DFT results

Calculations on intact adsorbed AlCl3 on α-cristobalite SiO2(101) surface with 4.9 F atoms per nm² (coverage 0.61 per nm²) with r²SCAN on r²SCAN+rVV10 geometries yield a ΔVL on adsorption with respect to the adsorbate-free substrate of 0.46 eV. Calculations on the adsorbed product of the step N-H* + N-Hf(NH2)3* → (N)2Hf(NH2)2* + NH3 (earlier: HfCl4 binds at N-H and loses Cl as HCl, then NH3 replaces the grafted group's Cl with NH2, releasing HCl (three times)) on β-Si3N4(0001) with 6.0 NH2 and 6.0 NH per nm² (coverage 0.67 per nm²) with r²SCAN on r²SCAN+rVV10 geometries (remark: the product may have lower forms) yield a ΔVL on adsorption with respect to the adsorbate-free substrate of 0.24 eV. Calculations on intact adsorbed acetylacetone (enol) on bare (-111) surface of monoclinic HfO2 (coverage 0.76 per nm²) with r²SCAN on r²SCAN+rVV10 geometries (remark: at best metastable, as a reacted form is lower) yield a ΔVL on adsorption with respect to the adsorbate-free substrate of -0.48 eV. With r²SCAN on r²SCAN+rVV10 geometries, we obtain for intact adsorbed TiCl4 on pristine (0001) facet of α-phase Al2O3 (coverage 0.73 per nm²) (remark: partly dissociated, with a bond stretched by over 18%) a ΔVL on adsorption with respect to the adsorbate-free substrate of 0.55 eV.